With PBEsol+DMFT, we obtain for PdFe<sub>15</sub> (Pm-3m, #221) a largest long-lived d-shell local moment in the paramagnetic state of 1.934 μ_B and a largest unscreened (instantaneous) d-shell local moment of 2.424 μ_B.

Calculations on TiCoSi (Pnma, #62) (-2% uniaxial strain along [100]) with PBEsol+DMFT yield a largest long-lived d-shell local moment in the paramagnetic state of 0.170 μ_B, a largest unscreened (instantaneous) d-shell local moment of 1.615 μ_B and a m*/m<sub>band</sub> of 1.256.

Calculations on Ti<sub>5</sub>Al<sub>4</sub> (P6<sub>3</sub>/mcm, #193) (on the lattice of Zr5Al4) with PBEsol+DMFT yield a largest long-lived d-shell local moment in the paramagnetic state of 0.519 μ_B, a largest unscreened (instantaneous) d-shell local moment of 1.723 μ_B and a m*/m<sub>band</sub> of 1.404.

Calculations on MoRh<sub>8</sub> (I4/mmm, #139) (-2% biaxial strain in the (001) plane) with PBEsol+DMFT yield a largest long-lived d-shell local moment in the paramagnetic state of 0.095 μ_B, a largest unscreened (instantaneous) d-shell local moment of 1.775 μ_B and a m*/m<sub>band</sub> of 1.192.

Calculations on CdI2-type NiTe<sub>2</sub> with PBEsol+DMFT yield a largest long-lived d-shell local moment in the paramagnetic state of 0.075 μ_B, a largest unscreened (instantaneous) d-shell local moment of 1.005 μ_B and a m*/m<sub>band</sub> of 1.133.

With PBEsol+DMFT, we obtain for NbO (Pm-3m, #221) (+2.25% shear strain between [001] and [110]) a largest long-lived d-shell local moment in the paramagnetic state of 0.115 μ_B, a largest unscreened (instantaneous) d-shell local moment of 1.581 μ_B and a m*/m<sub>band</sub> of 1.131.

With PBEsol+DMFT, we obtain for Sc<sub>2</sub>Ni<sub>2</sub>Zn (Immm, #71) a largest long-lived d-shell local moment in the paramagnetic state of 0.020 μ_B, a largest unscreened (instantaneous) d-shell local moment of 0.987 μ_B and a m*/m<sub>band</sub> of 1.081.

Calculations on MnS<sub>2</sub> (P6<sub>3</sub>mc, #186) (-3.6% biaxial strain in the (0001) plane) with PBEsol+DMFT yield a largest long-lived d-shell local moment in the paramagnetic state of 2.624 μ_B and a largest unscreened (instantaneous) d-shell local moment of 2.965 μ_B.

Calculations on VMn<sub>3</sub>Se<sub>6</sub> (R-3, #148) (+0.8% biaxial strain in the (0001) plane) with PBEsol+DMFT yield a largest long-lived d-shell local moment in the paramagnetic state of 4.108 μ_B and a largest unscreened (instantaneous) d-shell local moment of 4.205 μ_B.

Calculations on La<sub>2</sub>NiAl<sub>4</sub>Ge<sub>2</sub> (I4/mmm, #139) with PBEsol+DMFT yield a largest long-lived d-shell local moment in the paramagnetic state of 0.008 μ_B, a largest unscreened (instantaneous) d-shell local moment of 0.965 μ_B and a m*/m<sub>band</sub> of 1.017.

With PBEsol+DMFT, we obtain for Ti<sub>2</sub>FeAuCo<sub>2</sub>Al<sub>2</sub> (P-4m2, #115) (+1.5% biaxial strain in the (001) plane) a largest long-lived d-shell local moment in the paramagnetic state of 0.760 μ_B, a largest unscreened (instantaneous) d-shell local moment of 1.703 μ_B and a m*/m<sub>band</sub> of 1.938.

With PBEsol+DMFT, we obtain for MnFe<sub>2</sub>Al (P4/mmm, #123) (on the lattice of MnFe2Ga) a largest long-lived d-shell local moment in the paramagnetic state of 2.324 μ_B and a largest unscreened (instantaneous) d-shell local moment of 2.837 μ_B.